DFT results

compound, space group, theory, remark, net magnetic moment [μB/atom]
Hf7B10N2, P-6m2, DFT (PBEsol), -, 0.00
Ni4Al5O (nickel aluminum oxide), P-4m2, r2SCAN meta-GGA, -, 0.01
TaMo3Si8 (tantalum molybdenum silicide), P4/mmm, r2SCAN meta-GGA, -, 0.00
ScInB2O6, R-3, r2SCAN meta-GGA, -, 0.00
Hf2Zr2Pb2C3, P-3m1, r2SCAN meta-GGA, -, 0.00
ZnSn2Se5 (zinc tin selenide), P-1, r2SCAN+rVV10, -, 0.00
Zr-Ti-Al compound Zr2Ti19Al39, Pmm2, r2SCAN meta-GGA, -, 0.02
KNa2BiTe3 (potassium sodium bismuth telluride), P213, r2SCAN meta-GGA, -, 0.00
Cu3Sc2GaO6 (copper scandium gallium oxide), P6322, r2SCAN meta-GGA, -, 0.00
GeTe2 (germanium ditelluride), P21/c, r2SCAN+rVV10, -, 0.00
ScAl7N8 (scandium aluminum nitride), Cm, r2SCAN+rVV10, -, 0.00
Sr-Ca-Rh-Pd compound Sr3Ca3RhPd2, Pnma, r2SCAN meta-GGA, -, 0.00
Mg-Rh-In compound MgRh5In4, C2/m, r2SCAN meta-GGA, -, 0.00
SrCu2ZnSe3 (strontium copper zinc selenide), Pnma, r2SCAN meta-GGA, -, 0.00
Sr3PbSe4 (strontium lead selenide), I4/mmm, r2SCAN+rVV10, -, 0.00
Rh2AlSi2 (rhodium aluminum silicide), P-3m1, r2SCAN meta-GGA, -, 0.00
KEuSi (potassium europium silicide), Cmcm, r2SCAN+rVV10, -, 2.49
CdAl3SnAs5 (cadmium aluminum tin arsenide), P1, r2SCAN+rVV10, -, 0.00
TiOF, P4/mmm, r2SCAN+rVV10, the magnetic order is undecided, 0.00
As2O5, C2/c, r2SCAN+rVV10, -, 0.00
CsIr4Ge3, P4/mmm, r2SCAN meta-GGA, -, 0.00
Zr9Pd8N6, R32, r2SCAN meta-GGA, the magnetic order is undecided, 0.00
AuAl, Pnma, r2SCAN meta-GGA, -, 0.00
Sr2Ba2NaSiS4, P2, r2SCAN meta-GGA, -, 0.00